Simulation summary

Compound	System	Functional	Remark	μ_cell(after adsorption) − μ_cell(before adsorption), positive for the positive end outward [e Å]	ΔZPE for adsorption [eV]	Harmonic-limit adsorption entropy at 250 °C, 1 bar [J/(mol K)]
a-TiO2 slab with 4.1 surface OH per nm²	dicarbonyl(cyclopentadienyl)(ethyl)ruthenium adsorbed, 1.46 nm² surface unit cell	r²SCAN+rVV10	one patch of a glass that a learned potential made	0.12	0.02	-192